{"formula": "ordered Hf0.5Zr0.5S2", "sg": "P2/m", "xc": "RS-DDH", "calculated bandgap energy [eV]": 1.7}
{"formula": "MgZnGa4O8", "sg": "F-43m", "xc": "r²SCAN", "m_e* [m_0]": 0.28}